Computed values

r2SCAN meta-GGA run on MnNaTe2 [Pc] finished: atomic volume = 30.9 Å3/atom
r2SCAN+U run on MoClF2 [Cc] finished: atomic volume = 16.9 Å3/atom
RPBE run on La2O2I [P4/nmm], compare: mixture finished: DFT-RPBE band gap energy Eg = 0.00 eV
r2SCAN meta-GGA run on GdSi2 [Fd-3m] finished: crystal density = 6.67 g/cm³, energy relative to competing phases = 306 meV per atom, cohesion energy = 4.76 eV per atom, DOS at the Fermi level = 0.50 per eV per atom [observed: GdSi2 (tetragonal, I41/amd): density 6.19 g/cm³ (theoretical density)]
PBE0 run on ThK2F6 [P-31m] finished: total magnetic moment per atom = 0.00 Bohr magnetons per atom
DD-RSH-CAM run on LiBH4 [Cc] finished: computed bandgap = 10.14 eV
r2SCAN meta-GGA run on BiCs3F6 [R-3] finished: atomic volume = 27.1 Å3/atom
r2SCAN meta-GGA run on Co5Fe4Ge3 [Pmmm] finished: maximum local moment m_max = 3.07 μB, magnetization = 1.45 T, unsigned degree of spin polarisation at EF = 45 %, energy by which FM order is favored over the best competing order = 99 meV per magnetic atom
HSE06 hybrid DFT run on CrLaSe3 [Pnma] finished: computed smallest direct gap = 0.42 eV
r2SCAN meta-GGA run on AlNi2Si [P6_3/mmc] finished: total magnetic moment per atom = 0.00 Bohr magnetons per atom
GGA-PBE run on Pt3MgCa6 [P6_3mc] finished: atomic volume = 27.4 Å3/atom
r2SCAN+rVV10 run on Cr4As2O9 [P321] finished: maximum local moment m_max = 2.34 μB, magnetization = 0.00 T, energy by which FM order is favored over the best competing order = -133 meV per magnetic atom